DFT results

With transition-state theory on HSE06-D3(BJ)//r²SCAN+rVV10, we obtain for the reaction [C2H3O2]* + Ti(NMe2)4 → NMe2* + [C2H3O2]Ti(NMe2)3 (Ti(NMe2)4 = tetrakis(dimethylamido)titanium) at a full inhibitor layer of acetic acid (bound by AcOH + OH* → C2H3O2* + H2O; 3.4 per nm²), less one molecule per cell, on amorphous SiO$_2$ with 4.1 OH per 100 Å² of surface (1.45 nm² cell, gas at 10 Pa) (remark: not checked against measurements; an unconfirmed saddle; one patch of a glass that a learned potential made; the slab has a lower form; with estimated vibrations) a log10 of the rate constant of the reaction from the adsorbed state in s⁻¹ (250 °C) of -0.1.